Computed values

Calculations on an O atom (neighbours Ga at 1.82 Å (which has 4 O), In at 2.11 Å (5 O), In at 2.12 Å (6 O); 2.75 Å from the defect) at an O vacancy (charge +2; the missing O was bonded to 1 In and 2 Ga; nearest metals In at 2.2 Å, Ga at 2.4 Å, Ga at 3.2 Å, In at 3.7 Å and Ga at 3.8 Å) in amorphous oxide with a metal composition of In:Ga:Zn = 3:2:1 with r2SCAN with a full core hole (remark: such values missed their lab check; a learned potential made the glass) yield an O K-edge absorption onset shift relative to the same atom without the defect of 0.22 eV and an O K-edge absorption centroid shift relative to the same atom without the defect of -0.12 eV.
With LAK with a full core hole on r2SCAN geometries, we obtain for an O atom (of a hydroxyl; neighbours Ga at 1.90 Å (which has 4 O), Ga at 2.24 Å (5 O), Zn at 2.28 Å (4 O); H at 0.979 Å; 0.98 Å from the defect) at interstitial H (charge +1; as a hydroxyl; nearest metals Ga at 2.4 Å, Zn at 2.5 Å, Zn at 2.5 Å, Zn at 2.7 Å and Zn at 2.7 Å) in non-crystalline Ga-Zn oxide of metal composition Ga:Zn = 1:2 (remark: such values missed their lab check; a learned potential made the glass; includes a lasting rearrangement of the glass) an O K-edge absorption onset shift relative to the same atom without the defect of 1.78 eV and an O K-edge absorption centroid shift relative to the same atom without the defect of 0.96 eV.
Calculations on an O atom (of a hydroxyl; neighbours Ga at 1.92 Å (which has 5 O), Ga at 1.95 Å (4 O); H at 0.989 Å; 0.99 Å from the defect) at interstitial H (charge +1; as a hydroxyl; nearest metals Ga at 2.4 Å, Ga at 2.4 Å, Ga at 2.4 Å, Ga at 2.5 Å and Ga at 2.9 Å) in non-crystalline Ga-Zn oxide of metal composition Ga:Zn = 5:1 with r2SCAN with a full core hole (remark: such values missed their lab check; a learned potential made the glass) yield an O K-edge absorption onset shift relative to the same atom without the defect of 1.93 eV and an O K-edge absorption centroid shift relative to the same atom without the defect of 0.71 eV.
Calculations on an O atom (of a hydroxyl; neighbours In at 2.10 Å (which has 6 O), In at 2.11 Å (5 O), In at 2.25 Å (6 O); H at 0.991 Å; 0.99 Å from the defect) at interstitial H (charge +1; as a hydroxyl; nearest metals In at 2.3 Å, In at 2.6 Å, In at 2.7 Å, In at 2.9 Å and In at 3.3 Å) in amorphous oxide with a metal composition of In:Ga:Zn = 3:1:1 with LAK with a full core hole on r2SCAN geometries (remark: such values missed their lab check; a learned potential made the glass; includes a lasting rearrangement of the glass) yield an O K-edge absorption onset shift relative to the same atom without the defect of 2.40 eV and an O K-edge absorption centroid shift relative to the same atom without the defect of 1.17 eV.
With LAK with a full core hole on r2SCAN geometries, we obtain for an O atom (of a hydroxyl; neighbours Ga at 1.97 Å (which has 4 O), In at 2.16 Å (5 O), Zn at 2.35 Å (5 O); H at 0.994 Å; 0.99 Å from the defect) at interstitial H (charge +1; as a hydroxyl; nearest metals Ga at 2.3 Å, In at 2.5 Å, Ga at 2.8 Å, In at 2.9 Å and Zn at 3.0 Å) in amorphous oxide with a metal composition of In:Ga:Zn = 5:1:3 (remark: such values missed their lab check; a learned potential made the glass; includes a lasting rearrangement of the glass) an O K-edge absorption onset shift relative to the same atom without the defect of 1.67 eV and an O K-edge absorption centroid shift relative to the same atom without the defect of 1.10 eV.
With r2SCAN with a full core hole, we obtain for an O atom (neighbours Ga at 1.84 Å (which has 4 O), Zn at 1.85 Å (3 O), Zn at 1.90 Å (3 O); 2.82 Å from the defect) at an O vacancy (charge 0; the missing O was bonded to 1 In and 3 Zn; nearest metals Zn at 1.8 Å, In at 1.9 Å, Zn at 2.3 Å and Zn at 2.7 Å) in reduced-density amorphous InGaZnO4 (ρ = 5.24 g cm⁻³) (remark: such values missed their lab check; a learned potential made the glass) an O K-edge absorption onset shift relative to the same atom without the defect of 0.19 eV and an O K-edge absorption centroid shift relative to the same atom without the defect of 0.05 eV.
Calculations on an O atom (of a hydroxyl; neighbours Ga at 1.84 Å (which has 4 O), In at 2.15 Å (6 O); H at 0.987 Å; 0.99 Å from the defect) at interstitial H (charge +1; as a hydroxyl; nearest metals Ga at 2.2 Å, Ga at 2.5 Å, In at 2.6 Å, Ga at 2.8 Å and Ga at 3.0 Å) in non-crystalline In-Ga oxide of metal composition In:Ga = 1:5 with r2SCAN with half a core hole (remark: such values missed their lab check; a learned potential made the glass) yield an O K-edge absorption onset shift relative to the same atom without the defect of 1.81 eV and an O K-edge absorption centroid shift relative to the same atom without the defect of 1.35 eV.